Computed values

| Compound | Case | Functional | Remark | Portion of the band attributable to the stated motion [%] |
|---|---|---|---|---|
| amorphous SiO2 with 4.1 OH per nm² | band of the rock of CH2 bonded to C and Si (mixed with the rock of CH2 bonded to two C; one mode per cell) at the reacting site after the step O-H* + O-Si(nPr)Cl2* → (O)2Si(nPr)Cl* + HCl (earlier: Si(nPr)Cl3 binds at O-H and loses Cl as HCl), 1.5 nm² cell | r2SCAN+rVV10 | one small patch, and a learned potential made the glass; the product may have lower forms; less sure, as it couples to atoms that were held | 52 |